Simulation summary

| Compound | Symmetry | Case | Functional | Remark | E_form [eV] |
|---|---|---|---|---|---|
| TiWAl6 | C2/m | neutral Al vacancy (next to 8 Al, 3 Ti and 1 W), 24-atom cell, from the pure elements | LAK | doubtful: it includes the strain energy of another functional's geometry | 2.36 |
| HfCu4Zn | F-43m | neutral Hf vacancy, 24-atom cell, from the pure elements | GAM | doubtful: it includes the strain energy of another functional's geometry | 2.78 |
| AlLaNiPt | R3m | neutral Ni antisite on the Al site, 32-atom cell, from the pure elements | DFT-r2SCAN | - | 1.16 |
| AgNaO | Cmme | neutral interstitial Ag, 24-atom cell, from the pure elements | vdW-DF3-opt2 | - | 2.81 |
| Au3InNi3Sn5 | P3m1 | neutral Au vacancy (site 1 of 3), 36-atom cell, from the pure elements | DFT-HSE06 | doubtful: it includes the strain energy of another functional's geometry | 1.23 |
| Ca2ScPt7P3 | I-4m2 | neutral Pt-on-P antisite (4-fold site), 26-atom cell, from the pure elements | PET-OMat-S (machine-learned potential) | - | 2.35 |
| NiPdZn5 | P4/mmm | neutral Ni antisite on the Zn site (14-fold site), 28-atom cell, from the pure elements | r2SCAN+rVV10 | - | -0.27 |
| AgCaLaSe3 | Cmcm | neutral La vacancy, 36-atom cell, from the pure elements | PET-OMat-S (machine-learned potential) | doubtful: the cell's symmetry or starting geometry may have kept it from a lower structure | 6.96 |